| Crystal | Symmetry | Theory | Result |
|---|---|---|---|
| AuZnGa4 | P222 | r²SCAN | average Bader volume of Au 22.8 Å³; average Bader volume of Zn 14.3 Å³; average Bader volume of Ga 16.9 Å³ |
| monoclinic Cs<sub>2</sub>CeU<sub>2</sub>Se<sub>6</sub> | C2/m, monoclinic | r2SCAN+rVV10 | average Bader volume of Cs 39.3 Å³; average Bader volume of Ce 21.6 Å³; average Bader volume of U 21.9 Å³; average Bader volume of Se 39.1 Å³ |
| LiMoBr6 | C2/m | r2SCAN+U+rVV10 | average Bader volume of Li 3.8 Å³; average Bader volume of Mo 13.0 Å³; average Bader volume of Br 33.9 Å³ |
| tetragonal SrScGa<sub>2</sub> | P4/mmm, tetragonal | r²SCAN | average Bader volume of Sr 20.3 Å³; average Bader volume of Sc 12.8 Å³; average Bader volume of Ga 30.1 Å³ |
| tetragonal Zn<sub>9</sub>GaAl<sub>2</sub> | P4/mmm, tetragonal | r²SCAN | average Bader volume of Zn 15.2 Å³; average Bader volume of Ga 16.6 Å³; average Bader volume of Al 12.7 Å³ |
| PbSnS3 | Pnma | r2SCAN+rVV10 | average Bader volume of Pb 24.5 Å³; average Bader volume of Sn 14.6 Å³; average Bader volume of S 26.2 Å³ |
| tetragonal TaO(AsO<sub>4</sub>) | P4/n, tetragonal | r²SCAN | average Bader volume of Ta 9.1 Å³; average Bader volume of As 7.2 Å³; average Bader volume of O 14.1 Å³ |
| tetragonal ScMgTi | P4/nmm, tetragonal | r²SCAN | average Bader volume of Sc 16.1 Å³; average Bader volume of Mg 24.2 Å³; average Bader volume of Ti 24.1 Å³ |
| Ag2HgSiO4 | Fmm2 | r²SCAN | average Bader volume of Ag 19.4 Å³; average Bader volume of Hg 19.6 Å³; average Bader volume of Si 2.9 Å³; average Bader volume of O 13.4 Å³ |
| cubic SrRh<sub>4</sub>Bi<sub>12</sub> | Im-3, cubic | r2SCAN+rVV10 | average Bader volume of Sr 21.0 Å³; average Bader volume of Rh 20.6 Å³; average Bader volume of Bi 29.9 Å³ |
| rhombohedral Na<sub>3</sub>LiPb<sub>3</sub>O<sub>8</sub> | R-3m, rhombohedral | r²SCAN | average Bader volume of Na 8.5 Å³; average Bader volume of Li 3.2 Å³; average Bader volume of Pb 14.1 Å³; average Bader volume of O 16.3 Å³ |
| orthorhombic Ca<sub>3</sub>La<sub>2</sub>Ag<sub>9</sub> | C222, orthorhombic | r²SCAN | average Bader volume of Ca 14.0 Å³; average Bader volume of La 25.1 Å³; average Bader volume of Ag 26.0 Å³ |
| tetragonal Ta<sub>3</sub>NbMn<sub>2</sub> | P4/mmm, tetragonal | r²SCAN | average Bader volume of Ta 16.0 Å³; average Bader volume of Nb 16.5 Å³; average Bader volume of Mn 14.2 Å³ |
| Sn3Te2Se | C2/c | r2SCAN+rVV10 | average Bader volume of Sn 25.1 Å³; average Bader volume of Te 36.8 Å³; average Bader volume of Se 31.2 Å³ |
| LaFe2Si | R-3m | r²SCAN | average Bader volume of La 24.4 Å³; average Bader volume of Fe 15.9 Å³; average Bader volume of Si 19.3 Å³ |
| La3Pd7B2 | R-3m | r²SCAN | average Bader volume of La 21.0 Å³; average Bader volume of Pd 18.5 Å³; average Bader volume of B 7.7 Å³ |
| monoclinic Cs<sub>3</sub>ThPu<sub>2</sub>Se<sub>6</sub> | C2/m, monoclinic | r2SCAN+rVV10 | average Bader volume of Cs 38.2 Å³; average Bader volume of Th 22.6 Å³; average Bader volume of Pu 23.1 Å³; average Bader volume of Se 37.8 Å³ |
| LuP5O14 | C2/c | r²SCAN | average Bader volume of Lu 11.4 Å³; average Bader volume of P 2.9 Å³; average Bader volume of O 16.0 Å³ |
| triclinic Ag<sub>2</sub>S<sub>2</sub>O<sub>7</sub> | P-1, triclinic | r²SCAN | average Bader volume of Ag 19.1 Å³; average Bader volume of S 3.8 Å³; average Bader volume of O 14.4 Å³ |
| monoclinic C<sub>8</sub>H<sub>8</sub>F<sub>6</sub>N<sub>2</sub>O<sub>4</sub>S<sub>2</sub> | Cc, monoclinic | r2SCAN+rVV10 | average Bader volume of C 8.0 Å³; average Bader volume of H 6.0 Å³; average Bader volume of O 17.6 Å³; average Bader volume of N 11.1 Å³; average Bader volume of S 6.6 Å³; average Bader volume of F 15.2 Å³ |
| trigonal Gd<sub>2</sub>YN<sub>3</sub> | P-3m1, trigonal | r²SCAN | average Bader volume of Gd 15.1 Å³; average Bader volume of Y 13.2 Å³; average Bader volume of N 15.8 Å³ |
| PtTe2 | Pnma | r2SCAN+rVV10 | average Bader volume of Pt 21.3 Å³; average Bader volume of Te 27.0 Å³ |
| monoclinic Sr<sub>2</sub>Ga<sub>3</sub>Si<sub>2</sub> | C2/m, monoclinic | r²SCAN | average Bader volume of Sr 20.0 Å³; average Bader volume of Ga 24.7 Å³; average Bader volume of Si 24.8 Å³ |
| Cu3SeS | P63mc | r²SCAN | average Bader volume of Cu 13.3 Å³; average Bader volume of Se 22.4 Å³; average Bader volume of S 22.1 Å³ |